## orthorhombic Fe$_{2}$Co(010) surface (Fmmm, orthorhombic), slab thickness = 9.9 Å
DFT (PBEsol) results
work function: 5.03 eV

## monoclinic ZrTi$_{2}$N$_{3}$(100) surface (C2/m, monoclinic), slab thickness = 6.5 Å
r2SCAN meta-GGA results
work function: 2.31 eV